Calculated properties

We ran MACE-MPA-0 (machine-learned potential) on Ge2 In3 La3 Ni1 (space group P-62m) (remark: without LO-TO splitting) and found that its highest zone-center phonon is 143 cm⁻¹.